Formula & System & Method & Remark & Spin-up minus spin-down electron count in the atom's Voronoi cell [electrons] \\
\hline
m-HfO2 & sulfur–tin defect pair (S_O–Sn_Hf), charge +1, spin 1/2, on the O site with 3 Hf at a mean 2.08 Å, about C1 symmetry, nucleus: Hf with 7 O at 2.05 to 2.31 Å and 1 S at 2.88 Å, 2.88 Å from the atom with the most spin & PBEsol on HSE06 geometries & this charge is never the stable one & -0.006 \\